Simulation summary

selenium incorporated on the silicon site surrounded by 3 Ti, 2 Ge and 1 Si (plane 1, site 1) in sample 2 of Si₀.₅Ge₀.₅ contacted with amorphous Ti₀.₅₀(Si,Ge)0.50 by r2SCAN (VASP, relaxed) → segregation energy from the bulk -2.22 eV, shift of the electron barrier 0.183 eV, volume added by the dopant 3.25 Å³